With r2SCAN meta-GGA, we obtain for LaPt2B2C (I4/mmm) a density of 11.53 g/cm³, an energy above competing phases of 20 meV/atom, a cohesive energy of 6.60 eV/atom and a states at Fermi level of 0.34 per eV per atom.

Calculations on Wadsley–Roth titanium niobium oxide with r2SCAN meta-GGA yield a density of 4.29 g/cm³ and a cohesive energy of 6.74 eV/atom. Experimentally, TiNb2O7 (C2/m) has a density of 4.34 g/cm³ (monoclinic).